DFT results

HSE06 predicts that an O atom (bonded to 3 Al at 1.73 to 1.95 Å; 3.0 Å from the defect's centre; 3.1 Å into the amorphous Al2O3 from the interface) at an O vacancy with added Cl (charge +1; 2.1 Å into the amorphous Al2O3 from the interface) in a stack of amorphous Al₂O₃/amorphous InGaZnO₄ heterostructure (remark: one small model of the interface; includes a wider rearrangement of the stack) has a q_IAO(O) in the ground state of -0.90 e.
HSE06 predicts that an O atom (bonded to 1 Al at 1.82 Å and 2 Zr at 2.09 to 2.11 Å; 2.4 Å from the defect's centre; at the interface) at an O vacancy (charge +1; spin moment 1 μB; 1.8 Å into the amorphous ZrO2 from the interface) in a stack of amorphous ZrO₂/amorphous Al₂O₃ heterostructure (remark: one small model of the interface) has a q_IAO(O) in the ground state of -0.83 e.